First-principles data

Calculations on the Ti-Mo-Cu compound Ti3MoCu2 (space group P-3m1) with vdW-DF-cx yield a DOS near E_F (about ±0.2 eV) of 1.091 states/eV per atom. Calculations on the Ti-Rh compound Ti2Rh (space group I4/mmm) with DFT (r2SCAN) yield a DOS near E_F (about ±0.2 eV) of 0.433 states/eV per atom and an average Fermi velocity of 4.308 10⁵ m/s. With DFT (PBEsol), we obtain for the titanium zinc germanide Ti2ZnGe3 (space group Amm2) a DOS near E_F (about ±0.2 eV) of 0.504 states/eV per atom, a modulus of rigidity (Hill average) of 79.40 GPa, an isotropic Young's modulus in the Voigt–Reuss–Hill (VRH) scheme of 195.8 GPa, a Hill-averaged Poisson ratio of 0.233, a polycrystalline longitudinal elastic wave velocity v_l of 5.773 km/s and a transverse sound velocity v_t of the polycrystalline aggregate of 3.407 km/s. Calculations on Nb6AlSn (space group Pm-3) with OFR2 yield a DOS near E_F (about ±0.2 eV) of 1.425 states/eV per atom. With DFT (PBEsol), we obtain for the Hf-Ti-Ir compound Hf3TiIr4 (space group Imm2) (-1.5% equibiaxial strain in (100)) a DOS near E_F (about ±0.2 eV) of 0.725 states/eV per atom, an E_strain of 9.788 meV/atom and an average in-plane stress (tensile positive) of -6.166 GPa. With hybrid DFT (HSE06), we obtain for L12 HfIr3 a DOS near E_F (about ±0.2 eV) of 0.481 states/eV per atom and an average Fermi velocity of 6.157 10⁵ m/s. Calculations on the lanthanum rhodium indium boride LaRh2In2B (space group P4/mmm) with vdW-DF-cx yield a DOS near E_F (about ±0.2 eV) of 0.919 states/eV per atom. Calculations on the Y-Rh-Zn compound YRh2Zn3 (space group P6/mmm) with DFT (r2SCAN) yield a DOS near E_F (about ±0.2 eV) of 0.508 states/eV per atom, an unscreened plasma energy averaged over polarisation directions of 4.921 eV, a ħω_p,ab of 4.241 eV, an ω_p ∥ c of 6.055 eV, a ⟨ρλ⟩ (orientational average) of 12.30 10⁻¹⁶ Ω m² and a basal-plane ρλ of 15.38 10⁻¹⁶ Ω m². Calculations on the scandium selenide Sc2Se (space group I4/mmm) (fixed Sc2Te cell) with rMS-RPBEl yield a DOS near E_F (about ±0.2 eV) of 0.934 states/eV per atom. With HSEsol, we obtain for C49 HfSi2 (space group Cmcm) a DOS near E_F (about ±0.2 eV) of 0.226 states/eV per atom. Calculations on the Ta-Mo compound Ta3Mo5 (space group Cmmm) with rev-vdW-DF2 yield a DOS near E_F (about ±0.2 eV) of 0.527 states/eV per atom. With DFT (LDA), we obtain for PdIn (space group Pm-3m) (+1% biaxial strain in the (111) plane) a DOS near E_F (about ±0.2 eV) of 0.354 states/eV per atom, an average Fermi velocity of 9.885 10⁵ m/s, an E_strain of 1.843 meV/atom and an average in-plane stress (tensile positive) of 2.099 GPa. Calculations on Ta2W3 (space group R-3m) with DFT (PBEsol) yield a DOS near E_F (about ±0.2 eV) of 0.503 states/eV per atom. Calculations on the La-Ru-Zn compound La4RuZn (space group Cmmm) with DFT (PBEsol) yield a DOS near E_F (about ±0.2 eV) of 1.434 states/eV per atom, an unscreened plasma energy averaged over polarisation directions of 2.639 eV and a ⟨ρλ⟩ (orientational average) of 17.86 10⁻¹⁶ Ω m². With r²SCAN+SOC, we obtain for Pd3In (space group Pm-3m) (+0.75% biaxial strain in the (111) plane) a DOS near E_F (about ±0.2 eV) of 0.724 states/eV per atom, an average Fermi velocity of 3.824 10⁵ m/s, an E_strain of 1.427 meV/atom and an average in-plane stress (tensile positive) of 1.862 GPa. With hybrid DFT (HSE06), we obtain for HfTiZn2 (space group P4mm) a DOS near E_F (about ±0.2 eV) of 0.502 states/eV per atom and an average Fermi velocity of 4.478 10⁵ m/s.